Calculations on Mg4PdAl in I422 with DFT (LDA) yield a density of states within about 0.2 eV of the Fermi level of 0.322 states/eV per atom.